Simulation summary

nitrogen at the Σ11 (332)[1-10] symmetric tilt boundary of body-centered cubic Mo, one solute atom per 0.93 nm²
functional: r²SCAN
remark: this method missed its lab check
E<sub>seg</sub> at the most stable segregation site, relative to an interstitial site in bulk Mo (negative if bound): -2.26 eV